Task: estimate the DFT (r2SCAN) result for Be3NiTi4 (Im-3m, no. 229).
Answer: largest local moment 0.81 Bohr magnetons, saturation magnetic polarisation Js 0.25 T, absolute value of the spin polarization at EF 36 % and ferromagnetic stabilization energy relative to the lowest competing magnetic order 61 meV per magnetic atom

Task: estimate the r2SCAN+U result for RbTlFeCrVO5(PO4) (C2/m) (remark: the magnetic order is undecided).
Answer: largest local moment 3.88 Bohr magnetons, saturation magnetic polarisation Js 0.11 T and ferromagnetic stabilization energy relative to the lowest competing magnetic order -40 meV per magnetic atom

Q: What does DFT (r2SCAN) give for Mn2O5P (C2/c, no. 15)?
A: The largest local moment is 4.13 Bohr magnetons, the saturation magnetic polarisation Js is 0.00 T and the ferromagnetic stabilization energy relative to the lowest competing magnetic order is -57 meV per magnetic atom.

Task: estimate the DFT (r2SCAN) result for VFeCuO5 (Pnnm, no. 58).
Answer: largest local moment 3.60 Bohr magnetons, saturation magnetic polarisation Js 0.00 T and ferromagnetic stabilization energy relative to the lowest competing magnetic order -144 meV per magnetic atom

Task: estimate the r2SCAN+U result for MgV4O5 (C2/m).
Answer: largest local moment 1.99 Bohr magnetons, saturation magnetic polarisation Js 0.00 T and ferromagnetic stabilization energy relative to the lowest competing magnetic order -197 meV per magnetic atom

Q: What does DFT (r2SCAN) give for Mn4V4C (P4/mmm, no. 123)?
A: The largest local moment is 2.55 Bohr magnetons, the saturation magnetic polarisation Js is 0.33 T and the absolute value of the spin polarization at EF is 36 %.

Q: What does r2SCAN+U+rVV10 give for Co5TeO8 (R-3m, no. 166)?
A: The largest local moment is 2.55 Bohr magnetons, the saturation magnetic polarisation Js is 0.22 T and the ferromagnetic stabilization energy relative to the lowest competing magnetic order is -27.1 meV per magnetic atom.

Q: What does DFT (r2SCAN) give for NiCuF8 (C2/m, no. 12) (remark: the magnetic order is undecided)?
A: The largest local moment is 0.33 Bohr magnetons, the saturation magnetic polarisation Js is 0.10 T, the absolute value of the spin polarization at EF is 99 % and the ferromagnetic stabilization energy relative to the lowest competing magnetic order is 0.0 meV per magnetic atom.